At the r2SCAN for the defects, against the other code's G0W0 band edges level, orthorhombic K5DyO4 [Pmmn, #59] shows a p-type Fermi-level pinning energy relative to the G₀W₀ valence band maximum of 1.84 eV and an n-type doping limit below the G0W0 CBM of -0.13 eV.
According to r2SCAN, tetragonal V2W [I4/mmm, #139] has a bulk elastic modulus of 230 GPa.
At the PBEsol level, monoclinic TlSr2NbO6 [P2_1/c, #14] shows a density ρ of 6.83 g cm⁻³ and an energy above the convex hull of competing phases of 4 meV/atom.
According to r2SCAN, monoclinic SnSiO3 [P2/c, #13] has a mean atomic volume of 15 A^3/atom.
At the r2SCAN level, Ti2W [P-3m1] shows a maximum magnetic moment on an individual atom of 0.44 Bohr magnetons, a saturation magnetisation μ_0M_s of 0.00 T, an absolute DOS spin polarization at EF of 0.00 % and an energetic preference for ferromagnetism over the lowest-lying alternative ordering of -10 meV per magnetic atom.
According to r2SCAN, orthorhombic Ba3SbN [Cmcm, #63] has a density ρ of 5.06 g cm⁻³ and an atomization energy per atom of 3.60 eV/atom.
At the the study of adsorption in HSE06 (starting from r2SCAN's structures) level, a (10-1)-oriented monoclinic GaAlO3 surface [P2_1/c, #14] (slab: large) shows an E_ads of OH (HSE06) of 1.39 eV.
At the DD-r2SCANH with spin-orbit coupling level, Tl2CuVSe4 [P2/c] shows a computed band-gap energy of 1.3 eV.